crystal & system & theory & remark & initial-state O 1s binding-energy shift (relative to its element's mean in the defect-free film) [eV] & initial-state O 1s binding-energy shift (relative to the same atom without the defect) [eV] \\
\hline
amorphous indium gallium zinc oxide with an atomic ratio of In:Ga:Zn = 1:3:6 & O atom (neighbours Ga at 1.82 Å (which has 4 O), Zn at 1.91 Å (4 O), In at 2.08 Å (4 O); 3.29 Å from the defect) at an O vacancy holding two H (charge 0; as two H on metals; the missing O was bonded to 4 Zn; nearest metals Zn at 1.8 Å, Zn at 2.1 Å, Zn at 2.4 Å, Zn at 2.8 Å and Ga at 3.4 Å) & DFT (r2SCAN) & not checked against measurements; a learned potential made the glass; with the core hole its sign may differ & 0.35 & 0.30 \\
a-GaZnO (Ga:Zn = 2:1) & O atom (bonded to 1 Ga and 3 Zn; 2.80 Å from the defect) at an O vacancy holding one H (charge +1; as H on metal; the missing O was bonded to 2 Ga and 2 Zn; nearest metals Ga at 2.2 Å, Zn at 2.4 Å, Ga at 2.4 Å, Zn at 2.6 Å and Ga at 3.5 Å) & DFT (r2SCAN) & not checked against measurements; a learned potential made the glass; without the cell's charged background, about 0.2 eV higher per unit of positive charge; with the core hole its sign may differ & 0.21 & 0.09 \\
glassy InGaZnO4 & O atom (bonded to 2 In, 1 Ga and 1 Zn; 2.68 Å from the defect) at an O vacancy holding two H (charge 0; as one H on metal and a hydroxyl; the missing O was bonded to 3 In; nearest metals In at 2.0 Å, In at 2.2 Å, In at 2.3 Å, Zn at 3.0 Å and In at 3.2 Å) & DFT (r2SCAN) & not checked against measurements; a learned potential made the glass; includes a lasting rearrangement of the glass; with the core hole its sign may differ & 0.59 & 0.25 \\
amorphous In-Ga-Zn oxide (In:Ga:Zn = 3:2:1) & O atom (bonded to 1 Ga and 3 Zn; 2.60 Å from the defect) at an O vacancy with one H 2.9 Å away (charge -1; as H on metal; the missing O was bonded to 1 In, 1 Ga and 2 Zn; the metals nearest to the vacant site are Ga at 1.7 Å, In at 1.9 Å, Zn at 2.2 Å, Zn at 2.3 Å and In at 3.6 Å) & DFT (r2SCAN) & not checked against measurements; a learned potential made the glass; it may ionize in a larger cell; metals trap two of the electrons, and in HSE06 such forms are almost never as stable as charge +1; without the cell's charged background, about 0.2 eV higher per unit of positive charge; with the core hole its sign may differ & 0.33 & 0.34 \\
amorphous indium gallium zinc oxide with an atomic ratio of In:Ga:Zn = 1:1:4 & O atom (bonded to 1 In, 1 Ga and 2 Zn; 3.07 Å from the defect) at an O vacancy (charge +2; the missing O was bonded to 1 Ga and 2 Zn; nearest metals Zn at 2.1 Å, Zn at 2.3 Å, Ga at 2.9 Å, Zn at 3.1 Å and Zn at 3.2 Å) & DFT (r2SCAN) & not checked against measurements; a learned potential made the glass; without the cell's charged background, about 0.2 eV higher per unit of positive charge; with the core hole its sign may differ & 0.52 & 0.12 \\
amorphous In-Ga oxide (In:Ga = 1:5) & O atom (bonded to 3 Ga; 1.54 Å from the defect) at interstitial H (charge -1; as a hydroxyl; nearest metals Ga at 2.5 Å, Ga at 2.5 Å, Ga at 2.6 Å, Ga at 2.6 Å and Ga at 2.9 Å) & DFT (r2SCAN) & not checked against measurements; a learned potential made the glass; metals trap two of the electrons, and in HSE06 such forms are almost never as stable as charge +1; includes a lasting rearrangement of the glass; without the cell's charged background, about 0.2 eV higher per unit of positive charge; with the core hole its sign may differ & 0.50 & 0.16 \\
amorphous indium gallium zinc oxide with an atomic ratio of In:Ga:Zn = 2:1:3 & O atom (bonded to 1 In, 1 Ga and 1 Zn; 3.94 Å from the defect) at an O vacancy (charge 0; the missing O was bonded to 1 In and 2 Zn; nearest metals Zn at 1.2 Å, In at 1.8 Å, Zn at 2.5 Å, Zn at 3.3 Å and Zn at 3.3 Å) & DFT (r2SCAN) & not checked against measurements; a learned potential made the glass; with the core hole its sign may differ & -0.03 & 0.01 \\
a-InGaO (In:Ga = 1:2) & O atom (bonded to 1 In and 2 Ga; to 1 In and 3 Ga without the defect; 2.28 Å from the defect) at an O vacancy (charge +2; the missing O was bonded to 3 In and 1 Ga; nearest metals Ga at 2.3 Å, In at 2.3 Å, In at 2.4 Å, In at 2.7 Å and Ga at 2.9 Å) & DFT (r2SCAN) & not checked against measurements; a learned potential made the glass; without the cell's charged background, about 0.2 eV higher per unit of positive charge; with the core hole its sign may differ & -0.05 & -0.27 \\